Computed values

Zr6Pd7Al16 (Fm-3m) | r2SCAN+rVV10 | bulk modulus 144 GPa
(100)-oriented FeYH$_4$ surface (Cmcm) | DFT-r2SCAN | adsorption energy of whole H2 in r2SCAN -0.45 eV
(010)-oriented GaNaSiO$_4$ surface (Pna2$_1$) | DFT-r2SCAN | surface energy 1.17 J/m2
Ga$_8$PtHo$_2$ (P4/mmm) | DFT-r2SCAN | formation energy -0.58 eV/atom